amorphous In-Ga-Zn oxide (In:Ga:Zn = 1:3:6), Zn atom (neighbours O at 1.94, 1.97 and 2.05 Å; H at 1.62 Å; nearest metal Ga at 3.10 Å; 1.62 Å from the defect) at an O vacancy with one H 3.6 Å away (charge -1; as H on metal; the missing O was bonded to 4 Zn; the metals nearest to the vacant site are Zn at 1.6 Å, In at 1.6 Å, Zn at 1.9 Å, Zn at 3.3 Å and Zn at 3.5 Å) | r2SCAN (remark: not checked against measurements; a learned potential made the glass; metals trap two of the electrons, and in HSE06 such forms are almost never as stable as charge +1; without the cell's charged background, about 0.2 eV higher per unit of positive charge; with the core hole its sign may differ) | initial-state zinc 1s core-electron binding energy minus its mean value in the film without defects: 0.17 eV | defect-induced initial-state shift in the Zn 1s binding energy of the same atom: 0.38 eV
amorphous In-Zn oxide (In:Zn = 1:1), Zn atom (bonded to 4 O; 3.29 Å from the defect) at an O vacancy (charge 0; the missing O was bonded to 3 In; nearest metals In at 2.0 Å, In at 2.3 Å, In at 2.6 Å, Zn at 3.2 Å and Zn at 3.3 Å) | r2SCAN (remark: not checked against measurements; a learned potential made the glass; it may ionize in a larger cell; with the core hole its sign may differ) | initial-state zinc 1s core-electron binding energy minus its mean value in the film without defects: 0.24 eV | defect-induced initial-state shift in the Zn 1s binding energy of the same atom: 0.24 eV
a-In-Zn-O (cation ratio In:Zn = 1:2), Zn atom (bonded to 4 O; to 5 O without the defect; 2.33 Å from the defect) at an O vacancy holding one H (charge +1; as H on metal; the missing O was bonded to 2 In and 2 Zn; nearest metals Zn at 1.9 Å, In at 2.0 Å, Zn at 2.3 Å, In at 2.4 Å and Zn at 3.3 Å) | r2SCAN (remark: not checked against measurements; a learned potential made the glass; without the cell's charged background, about 0.2 eV higher per unit of positive charge; with the core hole its sign may differ) | initial-state zinc 1s core-electron binding energy minus its mean value in the film without defects: 0.10 eV | defect-induced initial-state shift in the Zn 1s binding energy of the same atom: 0.23 eV
a-Ga-Zn-O (cation ratio Ga:Zn = 1:5), Zn atom (bonded to 5 O; 2.86 Å from the defect) at interstitial H (charge +1; as a hydroxyl; nearest metals Ga at 2.5 Å, Zn at 2.6 Å, Zn at 2.9 Å, Zn at 2.9 Å and Zn at 3.0 Å) | r2SCAN (remark: not checked against measurements; a learned potential made the glass; without the cell's charged background, about 0.2 eV higher per unit of positive charge; with the core hole its sign may differ) | initial-state zinc 1s core-electron binding energy minus its mean value in the film without defects: 0.44 eV | defect-induced initial-state shift in the Zn 1s binding energy of the same atom: 0.27 eV
amorphous In-Zn oxide (In:Zn = 1:5), Zn atom (bonded to 4 O; 3.77 Å from the defect) at an O vacancy (charge +2; the missing O was bonded to 2 In and 2 Zn; nearest metals In at 2.4 Å, In at 2.5 Å, Zn at 2.6 Å, Zn at 2.6 Å and Zn at 3.4 Å) | r2SCAN (remark: not checked against measurements; a learned potential made the glass; without the cell's charged background, about 0.2 eV higher per unit of positive charge; with the core hole its sign may differ) | initial-state zinc 1s core-electron binding energy minus its mean value in the film without defects: 0.09 eV | defect-induced initial-state shift in the Zn 1s binding energy of the same atom: 0.13 eV
amorphous indium gallium zinc oxide with an atomic ratio of In:Ga:Zn = 10:1:1, Zn atom (bonded to 4 O; 2.88 Å from the defect) at interstitial H (charge -1; as H on metal; nearest metals In at 1.8 Å, In at 2.8 Å, Zn at 2.9 Å, Ga at 3.2 Å and In at 3.2 Å) | r2SCAN (remark: not checked against measurements; a learned potential made the glass; usually not the lowest form at this charge; includes a lasting rearrangement of the glass; without the cell's charged background, about 0.2 eV higher per unit of positive charge; with the core hole its sign may differ) | initial-state zinc 1s core-electron binding energy minus its mean value in the film without defects: 0.23 eV | defect-induced initial-state shift in the Zn 1s binding energy of the same atom: -0.12 eV
amorphous indium gallium zinc oxide with an atomic ratio of In:Ga:Zn = 5:1:3, Zn atom (bonded to 6 O; to 5 O without the defect; 2.92 Å from the defect) at interstitial H (charge -1; as a hydroxyl; nearest metals Ga at 2.3 Å, Zn at 2.4 Å, In at 2.7 Å, Zn at 2.8 Å and In at 2.9 Å) | r2SCAN (remark: not checked against measurements; a learned potential made the glass; it may ionize in a larger cell; metals trap two of the electrons, and in HSE06 such forms are almost never as stable as charge +1; includes a lasting rearrangement of the glass; without the cell's charged background, about 0.2 eV higher per unit of positive charge; with the core hole its sign may differ) | initial-state zinc 1s core-electron binding energy minus its mean value in the film without defects: -0.95 eV | defect-induced initial-state shift in the Zn 1s binding energy of the same atom: -0.62 eV
a-Ga-Zn-O (cation ratio Ga:Zn = 1:2), Zn atom (bonded to 4 O; 2.99 Å from the defect) at an O vacancy holding two H (charge 0; as two H on metals; the missing O was bonded to 1 Ga and 3 Zn; nearest metals Ga at 1.8 Å, Zn at 2.1 Å, Zn at 2.2 Å, Zn at 3.1 Å and Zn at 3.2 Å) | r2SCAN (remark: not checked against measurements; a learned potential made the glass; includes a lasting rearrangement of the glass; with the core hole its sign may differ) | initial-state zinc 1s core-electron binding energy minus its mean value in the film without defects: -0.26 eV | defect-induced initial-state shift in the Zn 1s binding energy of the same atom: -0.19 eV
a-Ga-Zn-O (cation ratio Ga:Zn = 2:1), Zn atom (bonded to 4 O; to 3 O without the defect; 2.91 Å from the defect) at an O vacancy holding two H (charge 0; as two H on metals; the missing O was bonded to 2 Ga and 1 Zn; nearest metals Ga at 2.0 Å, Zn at 2.0 Å, Ga at 2.3 Å, Ga at 3.2 Å and Ga at 3.2 Å) | r2SCAN (remark: not checked against measurements; a learned potential made the glass; with the core hole its sign may differ) | initial-state zinc 1s core-electron binding energy minus its mean value in the film without defects: -0.20 eV | defect-induced initial-state shift in the Zn 1s binding energy of the same atom: -0.54 eV
amorphous indium gallium zinc oxide with an atomic ratio of In:Ga:Zn = 5:1:6, Zn atom (bonded to 4 O; to 5 O without the defect; 2.68 Å from the defect) at an O vacancy with one H 2.7 Å away (charge -1; as H on metal; the missing O was bonded to 2 In and 2 Zn; the metals nearest to the vacant site are In at 1.7 Å, Zn at 1.9 Å, In at 2.0 Å, Zn at 2.7 Å and Ga at 3.6 Å) | r2SCAN (remark: not checked against measurements; a learned potential made the glass; it may ionize in a larger cell; metals trap two of the electrons, and in HSE06 such forms are almost never as stable as charge +1; without the cell's charged background, about 0.2 eV higher per unit of positive charge; with the core hole its sign may differ) | initial-state zinc 1s core-electron binding energy minus its mean value in the film without defects: 0.15 eV | defect-induced initial-state shift in the Zn 1s binding energy of the same atom: 0.12 eV
amorphous indium gallium zinc oxide with an atomic ratio of In:Ga:Zn = 1:1:2, Zn atom (neighbours O at 1.86, 1.98 and 2.02 Å; H at 1.63 Å; nearest metal Ga at 2.90 Å; 1.63 Å from the defect) at interstitial H (charge -1; as H on metal; nearest metals Zn at 1.6 Å, In at 1.9 Å, Ga at 2.5 Å, Ga at 3.0 Å and Ga at 3.4 Å) | r2SCAN (remark: not checked against measurements; a learned potential made the glass; usually not the lowest form at this charge; includes a lasting rearrangement of the glass; without the cell's charged background, about 0.2 eV higher per unit of positive charge; with the core hole its sign may differ) | initial-state zinc 1s core-electron binding energy minus its mean value in the film without defects: 0.18 eV | defect-induced initial-state shift in the Zn 1s binding energy of the same atom: 0.33 eV
amorphous In-Ga-Zn oxide (In:Ga:Zn = 2:1:2), Zn atom (bonded to 4 O; 2.45 Å from the defect) at an O vacancy (charge +2; the missing O was bonded to 1 In and 3 Zn; nearest metals Zn at 1.9 Å, Zn at 2.4 Å, Zn at 2.4 Å, In at 2.6 Å and Zn at 3.1 Å) | r2SCAN (remark: not checked against measurements; a learned potential made the glass; without the cell's charged background, about 0.2 eV higher per unit of positive charge; with the core hole its sign may differ) | initial-state zinc 1s core-electron binding energy minus its mean value in the film without defects: 0.34 eV | defect-induced initial-state shift in the Zn 1s binding energy of the same atom: 0.16 eV
a-Ga-Zn-O (cation ratio Ga:Zn = 1:1), Zn atom (neighbours O at 1.93, 1.95, 1.95 and 2.06 Å; nearest metal Ga at 2.88 Å; 2.94 Å from the defect) at interstitial H (charge +1; as a hydroxyl; nearest metals Ga at 2.4 Å, Zn at 2.6 Å, Zn at 2.9 Å, Ga at 3.2 Å and Zn at 3.2 Å) | r2SCAN (remark: not checked against measurements; a learned potential made the glass; includes a lasting rearrangement of the glass; without the cell's charged background, about 0.2 eV higher per unit of positive charge; with the core hole its sign may differ) | initial-state zinc 1s core-electron binding energy minus its mean value in the film without defects: 0.20 eV | defect-induced initial-state shift in the Zn 1s binding energy of the same atom: -0.43 eV
amorphous In-Ga-Zn oxide (In:Ga:Zn = 1:2:1), Zn atom (bonded to 5 O; 3.99 Å from the defect) at interstitial H (charge +1; as a hydroxyl; nearest metals Ga at 2.5 Å, Ga at 2.5 Å, Zn at 2.9 Å, In at 3.0 Å and In at 4.0 Å) | r2SCAN (remark: not checked against measurements; a learned potential made the glass; includes a lasting rearrangement of the glass; without the cell's charged background, about 0.2 eV higher per unit of positive charge; with the core hole its sign may differ) | initial-state zinc 1s core-electron binding energy minus its mean value in the film without defects: -0.33 eV | defect-induced initial-state shift in the Zn 1s binding energy of the same atom: 0.14 eV
amorphous indium gallium zinc oxide with an atomic ratio of In:Ga:Zn = 3:1:2, Zn atom (bonded to 4 O; 3.16 Å from the defect) at interstitial H (charge -1; as a hydroxyl; nearest metals Ga at 2.4 Å, Ga at 2.5 Å, In at 2.6 Å, In at 2.7 Å and Zn at 3.2 Å) | r2SCAN (remark: not checked against measurements; a learned potential made the glass; it may ionize in a larger cell; metals trap two of the electrons, and in HSE06 such forms are almost never as stable as charge +1; without the cell's charged background, about 0.2 eV higher per unit of positive charge; with the core hole its sign may differ) | initial-state zinc 1s core-electron binding energy minus its mean value in the film without defects: -0.34 eV | defect-induced initial-state shift in the Zn 1s binding energy of the same atom: 0.04 eV
a-In-Zn-O (cation ratio In:Zn = 2:1), Zn atom (bonded to 5 O; 3.06 Å from the defect) at interstitial H (charge -1; as a hydroxyl; nearest metals Zn at 2.5 Å, In at 2.5 Å, Zn at 2.5 Å, In at 2.9 Å and Zn at 3.1 Å) | r2SCAN (remark: not checked against measurements; a learned potential made the glass; it may ionize in a larger cell; metals trap two of the electrons, and in HSE06 such forms are almost never as stable as charge +1; without the cell's charged background, about 0.2 eV higher per unit of positive charge; with the core hole its sign may differ) | initial-state zinc 1s core-electron binding energy minus its mean value in the film without defects: -0.26 eV | defect-induced initial-state shift in the Zn 1s binding energy of the same atom: 0.23 eV